[HSE06] 4H-silicon carbide, pair made of interstitial nitrogen and a sulfur substitutional on carbon, C(h) site, total magnetization 0 μ_B (q = +1) and 1 μ_B (q = 0), metastable structure at q = 0 (remark: one charge is never the lowest (negative U)): transition level above valence band (+1/0) = 2.94 eV, transition level below conduction band (+1/0) = 0.20 eV
[HSE06] baddeleyite-type hafnium oxide, pair made of a nitrogen substitutional on oxygen and an indium substitutional on hafnium, global-minimum configuration found for each charge state (remark: not checked against measurements): transition level above valence band (+3/+1) = 1.63 eV, pressure coefficient of the transition level's height above the valence band (+3/+1) = -13 meV/GPa, pressure coefficient of the transition level's depth below the conduction band (+3/+1) = 14 meV/GPa
[HSE06] wurtzite aluminum nitride, antimony substitutional on nitrogen, net magnetization 1 μB (q = +1), 0 μB (q = 0): transition level above valence band (+1/0) = 1.97 eV, transition level below conduction band (+1/0) = 3.62 eV